First-principles data

Formula & Space group & Case & Method & Remark & Highest zone-center phonon [cm-1] \\
\hline
KNa2Hg3SbP & R3m & in the KNa2Au3SbP lattice & r²SCAN & without LO-TO splitting & 253 \\